compound  symmetry  functional  E_f [eV atom⁻¹]
Rh4Ti3Sc  P4/mmm  r²SCAN  -0.84
CeB2O4Br  P-1  r2SCAN+U  -2.93
PdMgY2  P4/mmm  r²SCAN  -0.49
Cu2YCeO2Te2  P4mm  r²SCAN  -2.01
La3PS2  Immm  r2SCAN+rVV10  -2.30
Hf2Cr3Si4  P21/c  r²SCAN  -0.52
TeO2F2  P4/mmm  r2SCAN+rVV10  -1.45
Tl4V3F10  I4/mmm  r2SCAN+U  -2.52
Y2Co3NiGe4  P-4m2  r²SCAN  -0.54
SrB2S3O13  Pnma  r²SCAN  -1.98
C8H11ClOPtS  P-1  r2SCAN+rVV10  -0.16
K2Ba2USe6  C2/m  r2SCAN+rVV10  -1.68
MnPbNaBr5  C2/c  r2SCAN+U+rVV10  -1.23
Ce4SrS8  C2/m  r2SCAN+rVV10  -2.14
Ni10SrP6  Pnma  r²SCAN  -0.67
NiGeSe3  C2/m  r2SCAN+rVV10  -0.29
Pd6YCa5  Cmmm  r²SCAN  -0.71
Ta2Rh3Zn  P-3m1  r²SCAN  -0.51
Rb3CsCl4  Cmmm  r2SCAN+rVV10  -2.28
HfCaNa2H8  I-4  r²SCAN  -0.43
Rh6FeTi5  Immm  r²SCAN  -0.76
LiBaSbSe3  Pbam  r2SCAN+rVV10  -1.31
SrBiOsO6  P-31c  r²SCAN  -1.64
RbCaScBr6  P-31c  r2SCAN+rVV10  -2.08
TiCs3Br7  P4/mbm  r2SCAN+rVV10  -1.77
GaZnCuNi  P4mm  r²SCAN  -0.20
Zn3LaSb3  P6_3/mmc  r2SCAN+rVV10  -0.46
CeRb2P2S7  C2  r2SCAN+rVV10  -1.22
ZnAcAsO  P4/nmm  r²SCAN  -2.07
Zr4O  Pm-3m  r²SCAN  -1.19
Al4Au3Sr  P4/mmm  r²SCAN  -0.62
Ir5RuV6  Cmmm  r²SCAN  -0.50